Computed values

* MnTiO4 [Cmmm], neutral O vacancy (V_O), O-rich regime: DFT-r2SCAN ΔE_f 2.73 eV
* TiGe [Pnma], neutral Ti vacancy (V_Ti), Ti-rich regime: DFT-r2SCAN ΔE_f 2.38 eV
* BaCo2(AsO4)2 [R-3], neutral O vacancy, O-rich: DFT-r2SCAN ΔE_f 2.28 eV
* Ta4PtZn2 [I4/mmm], neutral Zn vacancy, Zn-rich: DFT-r2SCAN ΔE_f 2.37 eV
* AgTcO3 [R-3c], neutral O vacancy, O-rich: DFT-r2SCAN ΔE_f 2.91 eV
* Sr3Ag2As3 [Cmcm], neutral Ag vacancy, Ag-rich: DFT-r2SCAN ΔE_f 1.02 eV
* KSr5Mn6O18 [P63/mcm], neutral O vacancy, O-rich: r2SCAN+U ΔE_f 0.28 eV
* MgBe10C4N2 [R-3m], neutral N vacancy, N-rich: DFT-r2SCAN ΔE_f 6.02 eV